With DFT-PBEsol, we obtain for the V_{Al} (q = 0) defect (site 1 of 2) in rhombohedral Al4C3 (28-atom cell) (remark: doubtful: the moment doesn't fit the electron count, so bands are partly filled on this k-mesh) a net spin magnetic moment per cell of 0.717 μ_B and a maximum local spin moment of 0.098 μ_B.

With LAK, we obtain for a 2D slab of monoclinic ordered Hf0.5Zr0.5SSe in Cm, monoclinic (2 layers) an ionization potential (IP) of 6.1 eV.

With vdW-DF-cx, we obtain for a neutral Pt-on-Pd antisite in L12 Pd3Pt in Pm-3m (32-atom cell) a density of electronic states g(E) within roughly 0.4 eV on either side of the Fermi level of 1.536 states/eV per atom.

Calculations on the L12 Ni3Mn(111) surface (4.0 Å film) with DFT-PBE yield a net magnetization of 1.4 μB per atom.

Calculations on Al2Ga2P3As in Amm2 with DFT-PBEsol yield a ΔEf of -0.5 eV per atom.

Calculations on orthorhombic CaCo2O4 in Cmcm, orthorhombic with DFT-r2SCAN yield a density of electronic states g(E) within roughly 0.4 eV on either side of the Fermi level of 0.100 states/eV per atom.

Calculations on the β-Si3N4(0001) surface (7.3 Å film) with PBE+D3(BJ) yield an ionization potential (IP) of 5.8 eV.

Calculations on monoclinic ordered Al0.125In0.25Ga0.625As in Cm, monoclinic with HSE03 yield a computed band-gap energy of 1.0 eV.

Calculations on a 2D slab of monoclinic WTeS in C2/m, monoclinic (2 layers) with PBE+D3(BJ) yield an EA of 3.7 eV.

Calculations on the (001) surface of AuSb2 in Pa-3 (6.7 Å film) with DFT-PBEsol yield a mean nearest-neighbour (NN) spacing of 2.708 Å, a film thickness (nucleus to nucleus) of 4.914 Å and a min. internuclear distance of 2.705 Å.

Calculations on the In_{i} (q = 0) defect in tetragonal InAl2AsSb2 in I-4m2, tetragonal (30-atom cell) with DFT (LDA) yield a largest displacement of a host atom of 0.286 Å.

With PBEsol+D3(BJ), we obtain for the V_{Se} (q = 0) defect (next to 1 Bi and 5 Sb) in a sheet of BiSb3Se3Te3 (20-atom cell) (remark: doubtful) an ionization potential (IP) of 4.4 eV.